* AlGaSb₂ [P4̄m2, tetragonal], temperature: 300: r2SCAN+rVV10 lattice thermal conductivity in its best direction at 300 K by the Boltzmann equation in r2SCAN 43.16 W/(m K), mean lattice thermal conductivity with one isotope of each element at 300 K by the Boltzmann equation in r2SCAN 42.62 W/(m K), share of the heat-carrying phonons' scattering that is by four-phonon collisions at 300 K by the Boltzmann equation in r2SCAN 21.4 %, free path beyond which half of the heat is carried at 300 K by the Boltzmann equation in r2SCAN 1074.4 nm, lattice thermal conductivity along a at 300 K by the Boltzmann equation in r2SCAN 43.16 W/(m K), lattice thermal conductivity along b at 300 K by the Boltzmann equation in r2SCAN 43.16 W/(m K)
* AuZn2 [P-62m], (0001) surface: r2SCAN surface energy 0.82 J/m2